Computed values

Task: estimate the r2SCAN with HSE06 band edges result for an interstitial tantalum atom in bixbyite scandium sesquioxide (remark: a lower state may be missing; spin-orbit coupling matters here, and is left out; less sure for a partly filled d or f shell; the host's gap may be too narrow).
Answer: E(+2/+1) - E_VBM 3.76 eV, E_CBM - E(+2/+1) 1.93 eV, E(+1/0) - E_VBM 4.12 eV, donor ionization energy (+1/0) 1.57 eV, acceptor ionization energy (0/-1) 4.92 eV and E_CBM - E(0/-1) 0.78 eV